Calculated properties

| Crystal | Functional | Minimum Ru-Ru bond length between adsorbate and surface [angstrom] | Nearest surface Ru distance from adsorbate C [angstrom] | d_Ru–C of the adsorbed species [angstrom] | Longest carbon-carbon bond length in the adsorbate [angstrom] |
|---|---|---|---|---|---|
| Ru(cyclo[CCHCHCHCH]) adsorbed at the (10-11) face of Ru | rev-vdW-DF2 | 2.37 | 2.15 | 2.01 | 1.48 |